GGA-PBEsol predicts that a neutral Ti vacancy defect (VTi) in DyTi2Ga4 in I4/mmm, No. 139 (28-atom supercell) has a mean outward shift of the defect site's first shell of neighbours of -0.029 Å and a largest shift of a host atom of 0.078 Å. r²SCAN gives a neutral Ir vacancy in ZrTiFe2Ir2Al2 in P-4m2 (32-atom cell) a mean outward shift of the defect site's first shell of neighbours of -0.031 Å and a largest shift of a host atom of 0.209 Å. r²SCAN predicts that a neutral As vacancy defect (VAs) (site 4 of 6) in Al7PAs6 in R3m, No. 160 (42-atom supercell) has a mean outward shift of the defect site's first shell of neighbours of -0.244 Å and a largest shift of a host atom of 0.312 Å. r²SCAN+D3(BJ) gives a neutral B antisite on the Be site (BBe) (site 1 of 2) in Be2H4BNO3F2 in R3, No. 146 (52-atom supercell) a mean outward shift of the defect site's first shell of neighbours of -0.136 Å and a largest shift of a host atom of 0.256 Å. r²SCAN gives a neutral Te vacancy defect (VTe) in CsCrTe2 in R-3m, No. 166 (28-atom supercell) a mean outward shift of the defect site's first shell of neighbours of 0.212 Å and a largest shift of a host atom of 0.212 Å. r²SCAN gives a neutral Al vacancy defect (VAl) (next to 2 Al and 8 Mg) in BaMg9Al3 in P-1, No. 2 (26-atom supercell) a mean outward shift of the defect site's first shell of neighbours of -0.011 Å and a largest shift of a host atom of 0.101 Å. r²SCAN predicts that a neutral Au antisite on the Zr site (AuZr) in A15 Zr3Au (32-atom supercell) has a mean outward shift of the defect site's first shell of neighbours of -0.012 Å and a largest shift of a host atom of 0.059 Å. r²SCAN gives a neutral Cu antisite on the Al site (CuAl) in HfCuGaAl in Pmmm, No. 47 (32-atom supercell) a mean outward shift of the defect site's first shell of neighbours of -0.041 Å and a largest shift of a host atom of 0.130 Å. r²SCAN+rVV10 gives a neutral Ta vacancy defect (VTa) (next to 6 Se) in TaWSe2Te2 in P3m1, No. 156 (36-atom supercell) (remark: doubtful: the result may have an error that comes from the set-up or the analysis) a mean outward shift of the defect site's first shell of neighbours of 0.703 Å. GGA-PBEsol gives a neutral Nb vacancy defect (VNb) in Nb2Cr3Co in R-3m, No. 166 (24-atom supercell) a mean outward shift of the defect site's first shell of neighbours of -0.039 Å and a largest shift of a host atom of 0.184 Å. r²SCAN predicts that a neutral In-on-Pd antisite in Ti2Pd2Au2InAl in P-4m2 (32-atom cell) has a mean outward shift of the defect site's first shell of neighbours of 0.047 Å and a largest shift of a host atom of 0.150 Å. r²SCAN gives a neutral Nb-on-Si antisite in NbWSiC3 in P3m1 (24-atom cell) a mean outward shift of the defect site's first shell of neighbours of 0.133 Å and a largest shift of a host atom of 0.154 Å. r²SCAN predicts that a neutral O vacancy defect (VO) (site 3 of 3) in BaCrSeO6 in C2, No. 5 (27-atom supercell) has a mean outward shift of the defect site's first shell of neighbours of 0.291 Å and a largest shift of a host atom of 0.938 Å. GGA-PBEsol predicts that a neutral Li-on-Cd antisite in Li4CdP2 in R-3m (28-atom cell) has a mean outward shift of the defect site's first shell of neighbours of -0.034 Å and a largest shift of a host atom of 0.095 Å. HSE predicts that a neutral Se vacancy defect (VSe) (site 2 of 5) in CdZn5SSe5 in Cm, No. 8 (36-atom supercell) has a mean outward shift of the defect site's first shell of neighbours of -0.141 Å and a largest shift of a host atom of 0.884 Å. GGA-PBEsol predicts that a neutral S vacancy (next to 3 In and 1 Sn) in MnSnIn4S8 in R3m (28-atom cell) (remark: not the ground state) has a mean outward shift of the defect site's first shell of neighbours of 0.056 Å and a largest shift of a host atom of 1.228 Å. r²SCAN gives a neutral Pt vacancy defect (VPt) in La3Pt2NiIn3 in P31m, No. 157 (27-atom supercell) a mean outward shift of the defect site's first shell of neighbours of 0.030 Å and a largest shift of a host atom of 0.043 Å. r²SCAN gives a neutral W antisite on the Cr site (WCr) in WCrB in Immm, No. 71 (30-atom supercell) a mean outward shift of the defect site's first shell of neighbours of 0.068 Å and a largest shift of a host atom of 0.114 Å. r²SCAN+D3(BJ) gives a neutral vanadium vacancy defect (Va_V) in VBr2I in Cmcm, No. 63 (32-atom supercell) a mean outward shift of the defect site's first shell of neighbours of 0.046 Å and a largest shift of a host atom of 0.336 Å. r²SCAN gives a neutral In vacancy defect (VIn) (10-fold site) in Zr2In9 in P-3, No. 147 (33-atom supercell) a mean outward shift of the defect site's first shell of neighbours of -0.091 Å and a largest shift of a host atom of 0.224 Å. r²SCAN predicts that a neutral Nb vacancy defect (VNb) (site 3 of 4) in ZrTaNb4N6 in P3m1, No. 156 (48-atom supercell) has a mean outward shift of the defect site's first shell of neighbours of 0.051 Å and a largest shift of a host atom of 0.082 Å. r²SCAN predicts that a neutral N antisite on the C site (NC) in Y4CNO2 in I4/mmm, No. 139 (32-atom supercell) has a mean outward shift of the defect site's first shell of neighbours of 0.005 Å and a largest shift of a host atom of 0.030 Å. r²SCAN gives a neutral Zr antisite on the Sc site (ZrSc) (site 1 of 2) in Sc4ZrCu5 in P4/mmm, No. 123 (40-atom supercell) a mean outward shift of the defect site's first shell of neighbours of 0.016 Å and a largest shift of a host atom of 0.276 Å. r²SCAN gives a neutral Sc antisite on the Pd site (ScPd) (site 3 of 4) in ScPd9Ag2 in P4/mmm, No. 123 (24-atom supercell) a mean outward shift of the defect site's first shell of neighbours of -0.013 Å and a largest shift of a host atom of 0.043 Å. r²SCAN gives a neutral Br antisite on the N site (BrN) in Li5NBr2 in Immm, No. 71 (40-atom supercell) a mean outward shift of the defect site's first shell of neighbours of 0.511 Å and a largest shift of a host atom of 0.966 Å. GGA-PBEsol gives a neutral Tb vacancy defect (VTb) in TbCo3B2 in P6/mmm, No. 191 (36-atom supercell) a mean outward shift of the defect site's first shell of neighbours of -0.015 Å and a largest shift of a host atom of 0.261 Å. r²SCAN gives a neutral Ni-on-Co antisite (next to 4 Co, 4 Mn and 4 Ni) in Mn2Co3Ni3 in P4mm (32-atom cell) a mean outward shift of the defect site's first shell of neighbours of -0.011 Å and a largest shift of a host atom of 0.032 Å. r²SCAN gives a neutral Al antisite on the Cu site (AlCu) (site 1 of 5) in Ca2Cu7Al3 in P2/m, No. 10 (24-atom supercell) a mean outward shift of the defect site's first shell of neighbours of 0.020 Å and a largest shift of a host atom of 0.067 Å. r²SCAN gives a neutral Si vacancy defect (VSi) (site 3 of 8) in Zr2Ti5NiSi8 in Pm, No. 6 (32-atom supercell) a mean outward shift of the defect site's first shell of neighbours of -0.022 Å and a largest shift of a host atom of 0.157 Å. r²SCAN gives a neutral Co vacancy defect (VCo) (site 1 of 3) in NbCoAl in Amm2, No. 38 (36-atom supercell) a mean outward shift of the defect site's first shell of neighbours of -0.009 Å and a largest shift of a host atom of 0.132 Å. r²SCAN gives a neutral Ag vacancy defect (VAg) in TiMo5IrAg in Pmm2, No. 25 (32-atom supercell) a mean outward shift of the defect site's first shell of neighbours of -0.105 Å and a largest shift of a host atom of 0.164 Å. r²SCAN gives a neutral Ta vacancy in TaRh2Ni in I4/mmm (32-atom cell) a mean outward shift of the defect site's first shell of neighbours of -0.041 Å and a largest shift of a host atom of 0.075 Å.